HSE06 hybrid DFT predicts that nitrogen vacancy near the Al₂SiO₅/GaN(0001) interface (GaN side of interface 2, the N-face (0001̄) of GaN facing Al₂SiO₅, 6.1 Å in, 4 Ga neighbours) (remark: one site in one model; a metastable level; not converged with the cell's size; an unsure charge correction; this method missed its lab check; includes rebonding) has a position of the vertical +3 → +2 level above the top of the valence band of GaN of 2.21 eV, a lattice relaxation energy following the vertical +3 → +2 transition of 1.16 eV, a position of the vertical +2 → +3 level above the top of the valence band of GaN of -0.09 eV, a lattice relaxation energy following the vertical +2 → +3 transition of 1.15 eV and a mass-weighted displacement ΔQ between charge states +3 and +2 of 10.7 amu^½ Å.
HSE06 hybrid DFT predicts that an Al vacancy near the interface of pseudomorphic Al₀.₅Ga₀.₅N on GaN(0001) (3.5 Å into the Al₀.₅Ga₀.₅N from interface 2, the N-face (0001̄) of GaN against Al₀.₅Ga₀.₅N, site bonded to 4 N) (remark: one site in one model; one charge is only metastable; the defect moves or rebonds away from this site; not converged with the cell's size; this method missed its lab check) has a position of the vertical +4 → +3 level above the top of the valence band of GaN of 0.64 eV, a lattice relaxation energy following the vertical +4 → +3 transition of 0.74 eV and a mass-weighted displacement ΔQ between charge states +4 and +3 of 1.9 amu^½ Å.